Computed values

We ran PET-OMAD-S+D3(BJ) (machine-learned potential) on tetragonal NaZnAs (space group P4/nmm, No. 129) and found that its formation energy from the elements is -0.40 eV atom⁻¹. When the (0 0 1) surface of cubic Na3SbS4 (space group I-43m, No. 217) (14.2 Å film) is calculated with r²SCAN, the surface formation energy is 0.27 J/m^2. When rhombohedral Hg2Zn3S4Se (space group R3m, No. 160) is calculated with PET-OMAD-S (machine-learned potential), the minimum optical phonon frequency ω_min at the Γ point (imaginary modes negative) is 22.59 cm-1. We ran PET-MAD-S 1.6 (machine-learned potential) on boron incorporated on the carbon sublattice (B_C) in cubic Si4C3Ge (space group P-43m, No. 215) (1 in 12) and found that its ΔE_sub is 0.04 eV. We ran revPBE+D3(BJ) on monoclinic InGaAlN3 (space group P21, No. 4) and found that its calculated minimum direct energy gap is 1.872 eV. When Pt4SeS7 (space group P3m1) is calculated with HSE, the calculated minimum direct energy gap is 1.495 eV. When tetragonal InGaTe5 (space group I-4, No. 82) is calculated with GGA-PBE, the calculated VBM–CBM gap is 0.91 eV. When silicon incorporated on the gallium sublattice (Si_Ga) (site 2 of 5) in monoclinic Ga5AlN6 (space group Cm, No. 8) (1 in 20) is calculated with SevenNet-0 (machine-learned potential), the ΔE_sub is -1.23 eV. When the (1 0 0) surface of orthorhombic SrSi (space group Cmcm, No. 63) (9.4 Å film) is calculated with DFT-LDA, the density of states within about 0.2 eV of the Fermi energy is 0.670 states/eV per atom. We ran PET-OMat-S (machine-learned potential) on orthorhombic Hf3Nb2C2N3 (space group Imm2, No. 44) and found that its atomic volume is 11.7 Å^3/atom. When an isolated sheet of rhombohedral In2SeS (space group R3m, No. 160) (3 layers) is calculated with PBE+D3(BJ) (remark: doubtful), the reciprocal of the direction-averaged inverse hole effective mass is 2.027 m0. When Cu2SeBr (space group R3m) is calculated with MACE-MPA-0 (machine-learned potential), the incompressibility is 42 GPa.